compound  space group  case  method  remark  calculated smallest direct gap [eV]  lab value
KSrBr<sub>3</sub>  Cmcm  (100) slab, thickness t = 8.8 Å  HSE  -  4.663  -
ordered CdS<sub>0.4</sub>Se<sub>0.6</sub>  R3m  (11-20) slab, thickness t = 8.5 Å  r²SCAN  -  1.895  -
Pb<sub>2</sub>SO<sub>4</sub>F<sub>2</sub>  C2/c  -  HSE  -  5.154  -
KBaSb  P6<sub>3</sub>/mmc  (11-20) slab, thickness t = 8.9 Å  HSE  -  0.602  -
HfO2  Pmn21  (100) surface, 6.8 Å film  HSE12s  -  5.262  bulk HfO2 (phase not stated): smallest direct gap 5.9 eV
Ge<sub>2</sub>Si<sub>7</sub>C  R3m  (11-20) slab, thickness t = 3.7 Å  GGA-PBEsol  doubtful: the gap is so narrow that the bands may be crossed or inverted  0.176  -
KBaBi  P63/mmc  (11-20) surface, 12.1 Å film  GW (G0W0@r²SCAN)  -  0.620  -
CdZn<sub>2</sub>STe<sub>2</sub>  I-4m2  -  HISS  -  2.081  -
ScInN2  Pmc21  (010) surface, 12.2 Å film  LDA  -  1.635  -
In2STe2  Imm2  (100) surface, 8.7 Å film  HSE12  -  2.560  -
Ba<sub>5</sub>Bi<sub>2</sub>O<sub>2</sub>  C2/m  -  HSE12  -  1.653  -
MgCd4Se5  Cm  (010) surface, 6.4 Å film  HSE12s  -  2.596  -
CaZnO<sub>2</sub>  P3<sub>1</sub>21  (10-10) slab, thickness t = 6.3 Å  HISS  -  4.432  -
InAlS<sub>3</sub>  C2/m  2D form, layer count 1  HSE06+D3  -  3.069  -
CdHg<sub>2</sub>Se<sub>2</sub>Te  Cmc2<sub>1</sub>  (100) slab, thickness t = 6.6 Å  r²SCAN  -  1.777  -
Ba2SrSeO6  Fm-3m  -  HSE  -  4.768  -
Sr<sub>2</sub>AuSb  Fm-3m  (110) slab, thickness t = 13.7 Å  HISS+SOC  -  0.642  -
BaCa3Ge2  Pmc21  -  LDA  -  0.151  -
CaBiO<sub>3</sub>  P2<sub>1</sub>/c  (010) slab, thickness t = 12.0 Å  HSE  -  3.311  -
CdSn<sub>2</sub>I<sub>6</sub>  C2/m  -  r²SCAN+D3(BJ)-ATM  -  2.240  -
TlSe-type TlInTe2  I4/mcm  (101) surface, 8.1 Å film  HSE  -  1.670  -
Cd4S3Se  Pmn21  -  WC  -  0.841  -
K<sub>4</sub>HgP<sub>2</sub>  R-3m  (11-20) slab, thickness t = 14.0 Å  WC  -  0.599  -
Cs<sub>2</sub>LiSb  Cmcm  -  HSE  -  1.478  -
LiAuS<sub>2</sub>  C2/m  (100) slab, thickness t = 13.4 Å  AM05  -  0.871  -
RuSe<sub>2</sub> (ruthenium diselenide)  C2/m  2D form, layer count 1  HSE06+D3(BJ)  -  1.341  -
ordered SnTe<sub>0.25</sub>S<sub>1.75</sub>  P3m1  2D form, 2L  rVV10  -  0.502  -
AlNbO<sub>4</sub> (aluminum niobate)  P2<sub>1</sub>2<sub>1</sub>2  (010) slab, thickness t = 9.9 Å  HSEsol  -  3.905  -
KMg<sub>2</sub>Cd<sub>2</sub>As<sub>3</sub>  R-3m  (11-20) slab, thickness t = 6.6 Å  r²SCAN  -  1.063  -
Li2SiO3  Cmc21  (110) surface, 4.7 Å film  PBE0@PBE  -  6.178  -
Ba<sub>3</sub>In<sub>2</sub>As<sub>4</sub>  C2/m  -  r²SCAN  -  0.506  -
ordered Cd<sub>0.6</sub>Hg<sub>0.4</sub>Se<sub>0.2</sub>Te<sub>0.8</sub>  Imm2  (100) slab, thickness t = 4.6 Å  HSE  -  2.188  -